{"formula": "monoclinic CeFeGe₂", "sg": "P2₁/m, monoclinic", "xc": "r²SCAN", "mean atomic volume [Å3/atom]": 19.5}
{"formula": "orthorhombic Al₂SnO₄", "sg": "Ama2, orthorhombic", "xc": "G0W0 from r²SCAN (with r²SCAN's spin-orbit coupling added)", "computed direct bandgap Eg,dir (G0W0 with SOC) [eV]": 5.92, "computed G0W0+SOC direct–fundamental gap difference [eV]": 0.04}